Simulation summary

PBEsol run on Pt-Al compound Pt2Al3 (space group P-3m1), -1.2% uniaxial strain along [0001] finished: lowest optical phonon at the zone centre (negative if imaginary) = 112.4 cm⁻¹
HSE06 run on barium strontium gallium oxide Ba2SrGaO (space group P4/mmm) finished: lowest optical phonon at the zone centre (negative if imaginary) = 48.50 cm⁻¹
PET-OMat-S (machine-learned potential) run on Ru-Ni compound Ru7Ni3 (space group P-6m2) finished: lowest optical phonon at the zone centre (negative if imaginary) = 46.68 cm⁻¹
LDA run on gold indium oxide AuInO2 (space group R-3m), on the lattice of AgInO2 finished: lowest optical phonon at the zone centre (negative if imaginary) = 91.62 cm⁻¹
MACE-MPA-0+D3(BJ) (machine-learned potential) run on Ag2ZnGeS2Se2 (space group Fmm2) finished: lowest optical phonon at the zone centre (negative if imaginary) = 33.97 cm⁻¹
PBEsol run on strontium zinc oxide Sr3ZnO4 (space group Amm2) finished: lowest optical phonon at the zone centre (negative if imaginary) = 32.13 cm⁻¹, onset of strong absorption (10 per μm) = 3.063 eV, reflectance at 589 nm = 13.67 %, refractive index at 589 nm = 2.168, extinction coefficient at 589 nm = 0.092, refractive index at 193 nm = 1.706
PET-OMat-S (machine-learned potential) run on niobium cobalt silicide Nb2CoSi3 (space group Cmmm) finished: lowest optical phonon at the zone centre (negative if imaginary) = -54.11 cm⁻¹
PET-OMat-S (machine-learned potential) run on FeZnGe2O6 (space group R3) finished: lowest optical phonon at the zone centre (negative if imaginary) = 112.3 cm⁻¹
PBEsol run on V-Fe-Al compound VFe2Al (space group Fm-3m), -0.5% biaxial strain in the (001) plane finished: lowest optical phonon at the zone centre (negative if imaginary) = 237.3 cm⁻¹
MACE-MPA-0 (machine-learned potential) run on V-Fe compound VFe3 (space group Pm-3m) finished: lowest optical phonon at the zone centre (negative if imaginary) = 138.9 cm⁻¹
HSE06 run on Cu-Pd-Sn compound Cu4PdSn (space group C2) finished: lowest optical phonon at the zone centre (negative if imaginary) = 81.92 cm⁻¹
MACE-MPA-0 (machine-learned potential) run on Na2TeO4 (space group Cmcm) finished: lowest optical phonon at the zone centre (negative if imaginary) = 17.20 cm⁻¹
PBEsol run on yttrium copper selenide Y3CuSe6 (space group P-1) finished: lowest optical phonon at the zone centre (negative if imaginary) = -25.14 cm⁻¹
PET-OMAD-S+D3(BJ) (machine-learned potential) run on rubidium mercury scandium telluride RbHg2ScTe4 (space group I222) finished: lowest optical phonon at the zone centre (negative if imaginary) = 12.24 cm⁻¹
MACE-MPA-0 (machine-learned potential) run on V5MnOs4 (space group P4/mmm) finished: lowest optical phonon at the zone centre (negative if imaginary) = 56.05 cm⁻¹
PET-OMat-S (machine-learned potential) run on Ti-Rh compound Ti5Rh3 (space group Im-3m) finished: lowest optical phonon at the zone centre (negative if imaginary) = 121.5 cm⁻¹